Computed values

Q: What does PBEsol ΔSCF on r2SCAN+rVV10 geometries give for a surface Mo atom (bonded to H, O and 10 Mo; 1.1 Å below the adsorbate-free surface's top heavy atom) beside the adsorbed product of the step NH3 → NH2* + H* (NH3 dissociates at a bond to H) on p(2×1)-O/Mo(110) (0.5 ML, threefold hollow) (areal coverage of 0.89 per square nanometer) (remark: the product may have lower forms)?
A: The Mo 3d5/2 binding energy (referenced to the Fermi level, calibrated to one measured line) is 228.05 eV and the ΔBE(Mo 3d5/2) vs. the substrate peak is 0.15 eV.